DFT results

At the harmonic transition-state theory on optB88-vdW//rev-vdW-DF2 level, the reaction Ru(EtCp)(dmpd)* → Ru(cyclo[C(CHCH3)CHCHCHCH])(dmpd)* + H* on Ru(0001) precovered with 7.5 O per nm² (1.59 nm² cell, dmpd: 2,4-dimethylpentadienyl) (remark: the same calculation in rev-vdW-DF2 missed its lab check on clean surfaces' barriers; the barrier may be too high, as the path starts above the reactants' lowest state; any barrier to entering the layer is left out; may be too fast, as any rise to the separated fragments isn't counted) shows a log10 of the reaction probability per collision from the gas (300 °C, if the layer doesn't block it) of 0.0.
At the ωB97M-V//ωB97X-D3(BJ) level, the gas-phase dissociation Ta(NtBu)Br2⁻ → TaBr2⁻ + NtBu (remark: not checked against measurements; a ground state's spin is unsure; spin-contaminated) shows a dissociation energy at 0 K of 5.84 eV.
According to harmonic transition-state theory on rev-vdW-DF2, the reaction AlH(N(CH3)2)* → Al(N(CH3)2)* + H* on Al-terminated γ-TiAl(110) (remark: this method missed its lab check on barriers; no saddle, as the path falls straight to the products) has a log10 of the forward rate constant in s⁻¹ (200 °C) of 9.2, a log10 of the forward rate constant in s⁻¹ (300 °C) of 9.7, a log10 of the forward rate constant in s⁻¹ (400 °C) of 10.1 and a log10 of the backward rate constant in s⁻¹ (300 °C, per site at unit coverages) of 9.4.
At the PBEsol on r2SCAN+rVV10 geometries level, a freestanding (11-20)-oriented α-Al2O3 (corundum structure, R-3c) film 6 cation layers thick (H2O adsorbed on both surfaces at 2 per 36 Å² each, indexed to lattice parameters 4.8, 4.8 and 13.0 Å) (remark: not checked against measurements) shows an energy relative to the bulk α (corundum, R-3c) phase and free H2O at 0 K of 74.7 meV per cation.